Simulation summary

WSiC2 [No. 160] by PET-OMAD-S (machine-learned potential) => min. optical phonon freq. at Γ (imag. as negative) 134.9 cm⁻¹
InAg3O2 [Cmme] by r2SCAN+D4 => V/N 18.0 Å³/atom
ordered Ge0.5Si0.5O2 [No. 20], [001] axis strained uniaxially by -1% by DFT (PBE) => CBM effective mass 0.52 m0
ordered Ga1.5Al0.5NP [No. 8] by PET-OMat-S (machine-learned potential) => V/N 15.7 Å³/atom
SrTiO3 [No. 38], -1% isotropic strain within the (010) plane by r2SCAN meta-GGA => strain-induced change in total energy 3.241 meV per atom, half-trace of the in-plane stress tensor (compression negative) -4.117 GPa
Fe3Co2Pt [No. 74], -0.5% isotropic strain within the (001) plane by DFT (PBE) => lattice parameter a 3.891 Å, b-axis lattice constant 6.427 Å, lattice parameter c 11.83 Å, crystal density 10.79 g/cm³, mean distance to the closest neighbouring atom 2.467 Å, shortest center-to-vertex distance in the Co coordination polyhedron 2.419 Å
Pt3SSe5 [No. 156] by PBE+D3(BJ) => V/N 19.3 Å³/atom
ScInN2 [R-3m], -1.5% uniaxial strain along [0001] by DFT (PBE) => lattice parameter a 3.282 Å, lattice parameter c 31.31 Å, crystal density 6.406 g/cm³, mean distance to the closest neighbouring atom 2.287 Å, shortest center-to-vertex distance in the In coordination polyhedron 2.329 Å, maximum first-shell bond length around indium 2.333 Å
Hf2Cu [No. 227] by DFT (PBE) => crystal density 11.23 g/cm³, mean distance to the closest neighbouring atom 2.963 Å, lattice parameter a 7.924 Å, mean distance between the hafnium site and the 6 closest atoms 2.802 Å
ScGaP2O8 [No. 81], -2% isotropic strain within the (001) plane by r2SCAN meta-GGA => V/N 16.5 Å³/atom
ordered Ge0.875Si0.125 [No. 156] by GFN1-xTB (tight binding) => V/N 24.0 Å³/atom
AuTe2I [No. 51], shear strain of +4.5% between the [010] and [100] directions by DFT (PBE) => strain-induced change in total energy 0.597 meV per atom, τ 0.143 GPa